Calculated properties

According to r2SCAN meta-GGA, MgNa₂SnSSe₃ (Cm, No. 8) has a theoretical density of 3.300 g/cc, an average nearest-neighbor distance of 2.552 Å, a unit cell dimension a of 8.182 Å, a b of 8.294 Å, a unit cell dimension c of 7.893 Å and a lattice parameter β (conventional cell) of 120.6 deg. According to r2SCAN meta-GGA, Be₃CdZn₃Te₇ (R3m, No. 160) has a theoretical density of 5.418 g/cc, an average nearest-neighbor distance of 2.541 Å, a unit cell dimension a of 4.223 Å, a unit cell dimension c of 73.16 Å and an average first-shell bond length around the Te site of 2.581 Å. According to r2SCAN meta-GGA, Li₇O₂Cl₃ (I4/mmm, No. 139) has a theoretical density of 2.076 g/cc, an average nearest-neighbor distance of 2.074 Å, a unit cell dimension a of 3.826 Å, a unit cell dimension c of 20.43 Å and an average first-shell bond length around the Cl site of 2.703 Å. According to r2SCAN meta-GGA, YTeF (P6̄m2, No. 187) has a theoretical density of 6.173 g/cc, an average nearest-neighbor distance of 2.651 Å, a unit cell dimension a of 4.105 Å, a unit cell dimension c of 4.341 Å and a Te-site bond length averaged over the 12 nearest neighbours of 3.214 Å. At the DFT (PBEsol) level, Sc₂AsN (P4/mmm, No. 123) shows a theoretical density of 4.725 g/cc, an average nearest-neighbor distance of 2.497 Å, a unit cell dimension a of 3.531 Å, a unit cell dimension c of 5.040 Å and a Sc-site bond length averaged over the 6 nearest neighbours of 2.505 Å. At the r2SCAN meta-GGA level, Pt₄InSn₇ (P4̄3m, No. 215) shows a theoretical density of 10.62 g/cc, an average nearest-neighbor distance of 2.795 Å, a unit cell dimension a of 6.463 Å, an average distance d_avg from Sn to the 4 nearest atoms of 2.797 Å and an average distance d_avg from In to the 4 nearest atoms of 2.809 Å. According to r2SCAN meta-GGA, Sr4Zn3HgAs4 (P1) has a theoretical density of 5.540 g/cc, an average nearest-neighbor distance of 2.761 Å, a unit cell dimension a of 5.747 Å, a b of 8.085 Å, a unit cell dimension c of 8.085 Å and an average first-shell bond length around the Sr site of 3.282 Å. At the r2SCAN meta-GGA level, WZn₂Ga (P4/mmm, No. 123) shows a theoretical density of 11.17 g/cc, an average nearest-neighbor distance of 2.674 Å, a unit cell dimension a of 3.782 Å, a unit cell dimension c of 3.995 Å and a W-site bond length averaged over the 12 nearest neighbours of 2.725 Å. At the DFT (PBEsol) level, WAl (Cmcm, No. 63) shows a theoretical density of 11.65 g/cc, an average nearest-neighbor distance of 2.595 Å, a unit cell dimension a of 2.691 Å, a b of 10.17 Å, a unit cell dimension c of 4.395 Å and an Al-site bond length averaged over the 2 nearest neighbours of 2.571 Å. According to r2SCAN meta-GGA, PdNiGe₂Si₂ (R3̄m, No. 166) has a theoretical density of 6.481 g/cc, an average nearest-neighbor distance of 2.442 Å, a unit cell dimension a of 4.049 Å, a unit cell dimension c of 19.85 Å and a Pd-site bond length averaged over the 8 nearest neighbours of 2.514 Å. According to r2SCAN meta-GGA, Cu₂GaAlTe₄ (I4̄2m, No. 121) has a theoretical density of 5.572 g/cc, an average nearest-neighbor distance of 2.588 Å, a unit cell dimension a of 6.010 Å, a unit cell dimension c of 12.11 Å and a Ga-site bond length averaged over the 4 nearest neighbours of 2.659 Å. At the r2SCAN meta-GGA level, Pt2Cu3Ag3 (Fmmm) shows a theoretical density of 12.84 g/cc, an average nearest-neighbor distance of 2.696 Å, a unit cell dimension a of 7.362 Å, a b of 7.878 Å, a unit cell dimension c of 8.065 Å and an average distance d_avg from Cu to the 12 nearest atoms of 2.748 Å.